{"formula": "Ti3Cu", "sg": "No. 223", "xc": "PET-MAD-S 1.6 (machine-learned potential)", "GH [GPa]": 58.46, "E_VRH [GPa]": 150.9, "c11 [GPa]": 200.8, "c12 [GPa]": 80.20, "c44 [GPa]": 57.27, "νH": 0.291}
{"formula": "HfPt2Ag", "sg": "No. 123", "xc": "r²SCAN", "formation energy [eV per atom]": -0.82}
{"formula": "RbMg4SbBi2", "sg": "P4/mmm", "xc": "r²SCAN", "remark": "doubtful", "static dielectric constant κ": 15.0}
{"formula": "SrSeS", "sg": "No. 63", "case": "cell parameters taken from BaSeS", "xc": "HSE06+D3", "average nearest-neighbor distance [Å]": 2.576, "average of the 9 shortest interatomic distances from the Sr site [Å]": 3.281}